[DFT-r2SCAN] La3Os [Pnma]: ρ × λ (worst axis) = 40.0 ×10⁻¹⁶ Ω m²